Calculated properties

Q: What does r2SCAN give for a Zn atom (neighbours O at 1.89, 1.97 and 2.12 Å; H at 1.62 Å; nearest metal Zn at 2.77 Å; 1.62 Å from the defect) at interstitial H (charge -1; as H on metal; nearest metals Zn at 1.6 Å, Zn at 1.8 Å, Zn at 3.0 Å, Zn at 3.0 Å and Zn at 3.2 Å) in amorphous Ga-Zn oxide (Ga:Zn = 1:5) (remark: not checked against measurements; a learned potential made the glass; usually not the lowest form at this charge; without the cell's charged background, about 0.2 eV higher per unit of positive charge; with the core hole its sign may differ)?
A: The initial-state Zn 1s binding-energy shift (relative to its element's mean in the defect-free film) is 0.47 eV and the initial-state Zn 1s binding-energy shift (relative to the same atom without the defect) is -0.59 eV.